{"formula": "trigonal Pb2CdSeTe2", "sg": "P3m1, trigonal", "case": "at 3 gigapascals", "xc": "PBEsol+D3", "volume [Å³/atom]": 27.2}
{"formula": "MgZnO2", "sg": "P-4m2", "case": "at 8 GPa", "xc": "PBEsol", "change in volume [%]": -5.250}
{"formula": "monoclinic Pt4SiGe3", "sg": "Pm, monoclinic", "xc": "LAK", "density of states within about 0.2 eV of the Fermi level [states/eV per atom]": 0.225}
{"formula": "hexagonal WMoS4", "sg": "P-6m2, hexagonal", "case": "-1.2% (0001) biaxial strain", "xc": "PBE+D3(BJ)", "lowest optical phonon at the zone centre (negative if imaginary) [cm⁻¹]": 33.68, "mean electronic relative permittivity": 12.08, "long-wavelength refractive index (mean over directions)": 3.476}
{"formula": "monoclinic Ba2H6CoO6", "sg": "P2_1/c, monoclinic", "xc": "HSE06", "largest spin moment on one atom [μB]": 2.590}
{"formula": "hexagonal lanthanum oxysulfide", "sg": "P-3m1, trigonal", "case": "under uniaxial strain of -1.2% in the [0001] direction", "xc": "LDA", "theoretical band gap [eV]": 2.83}
{"formula": "hexagonal sodium phosphide", "sg": "P6_3/mmc, hexagonal", "case": "in the Na3As lattice", "xc": "LDA", "remark": "without LO-TO splitting", "top optical phonon [cm-1]": 226}
{"formula": "InNaO", "sg": "P4/mmm", "case": "+2% biaxial strain in the (001) plane", "xc": "rev-vdW-DF2", "density of states within about 0.2 eV of the Fermi level [states/eV per atom]": 0.227, "mean Fermi velocity [10⁵ m/s]": 5.367, "energy relative to the unstrained cell [meV/atom]": 3.566, "mean in-plane stress, positive in tension [GPa]": 1.596}
{"formula": "G-phase Mg6Ni16Ge7", "xc": "PBE", "lattice constant a [Å]": 11.53, "lab value": "a = 11.532 Å (Mg6Cu16Si7 type, x-ray diffraction)"}
{"formula": "monoclinic Ge4S2SeTe", "sg": "Cm, monoclinic", "case": "+3% [001] uniaxial strain, lateral dimensions fixed", "xc": "PBEsol", "energy relative to the unstrained cell [meV/atom]": 5.115, "uniaxial stress, positive in tension [GPa]": 2.516}
{"formula": "cubic KBiTi2O6", "sg": "Fm-3m, cubic", "case": "at 2 gigapascals", "xc": "PBE+SOC", "volume [Å³/atom]": 12.0}
{"formula": "monoclinic Cu4SnSiO8", "sg": "P2/m, monoclinic", "case": "-1.5% (001) biaxial strain", "xc": "PBE", "volume [Å³/atom]": 10.5}
{"formula": "tetragonal Ti4IrCu3", "sg": "P4/mmm, tetragonal", "xc": "r²SCAN", "density of states within about 0.2 eV of the Fermi level [states/eV per atom]": 1.118}
{"formula": "Ba2HfPbO6", "sg": "P4/mmm", "case": "+3% uniaxial strain along [100]", "xc": "PBE", "volume [Å³/atom]": 15.8}
{"formula": "tetragonal MoTiN2", "sg": "P4/mmm, tetragonal", "xc": "PET-OMAD-S (machine-learned potential)", "remark": "without LO-TO splitting", "top optical phonon [cm-1]": 563}
{"formula": "ZrTe2", "sg": "P-3m1", "case": "+2.25% biaxial strain in the (0001) plane", "xc": "LDA", "density of states within about 0.2 eV of the Fermi level [states/eV per atom]": 0.317, "mean Fermi velocity [10⁵ m/s]": 4.912, "energy relative to the unstrained cell [meV/atom]": 7.752, "mean in-plane stress, positive in tension [GPa]": 1.934}